formula, space group, case, method, remark, result
Zn0.75Cd0.25Te, P63mc, random alloy, HSE, -, calculated energy band gap 2.1 eV
BaHfN2, P4/nmm, "(100) surface, ending in BaHfN2 over BaHfN2, from the bulk band edges", HSE, -, CBM depth below vacuum 1.0 eV
orthorhombic potassium triniobate (KNb3O8), Cmcm, small electron polaron, r²SCAN, -, E_trap 0.02 eV; level depth from the CBM (E_CBM − E) 0.78 eV; lattice deformation energy 0.76 eV
cubic DyCu4Au(110) surface, F-43m, a half layer of Cu termination above DyCu2Au, r²SCAN, -, surface energy 1.7 J/m^2
Bi3Se4, R-3m, -, r2SCAN+rVV10, -, energy cost of exfoliation per unit area (ΔE_exf) 19.0 meV/Å^2; exfoliation energy per atom 44 meV/atom; N(E_F) of the monolayer 0.31 per eV per atom; single-layer work function Φ 4.65 eV; monolayer thickness t (top to bottom atomic plane) 9.99 Å
tetragonal zinc tetraphosphide (ZnP4), P41212, "substitutional Si on the P site, 8b (0.07 0.68 0.8), allowed μ_i giving the lowest defect E_form", r2SCAN with HSE06 band edges, -, defect formation enthalpy with the Fermi energy at midgap 0.79 eV
monoclinic Gd2V2O7(001) surface, C2, "V termination above O, from the bulk band edges", HSE, -, E_vac − E_VBM 5.0 eV
trigonal CaMg2Bi2, P-3m1, "vacancy on the Bi sublattice, under the most favorable growth conditions for the defect", r2SCAN+rVV10 with HSE06 band edges, -, defect formation enthalpy with the Fermi energy at midgap 1.90 eV
tetragonal La2MoO6(116) surface, I41/acd, "O termination above 2 O, from the bulk band edges", r²SCAN, -, E_vac − E_VBM 6.5 eV
OsSbS, P21/c, "(001) surface, ending in Sb over S, from the bulk band edges", HSE, -, CBM depth below vacuum 3.2 eV
tetragonal BaAgSeF, P4/nmm, antisite Se on the F sublattice, r2SCAN with HSE06 band edges, further charges may be stable, (0/−) charge transition level above the VBM 0.75 eV; (0/−) charge transition level below the CBM 1.51 eV
scheelite-type silver pertechnetate(101) surface, I41/a, Ag termination above O, r²SCAN, -, outward relaxation of surface Ag atoms relative to the slab center -0.34 Å